formula & space group & case & functional & distance between Ag and its nearest neighbor Te in the +1 charge state [angstrom] \\
\hline
Bi1 Sb1 Te3 & P2/m & interstitial Ag, an ordered alloy & HSE06 & 2.96 \\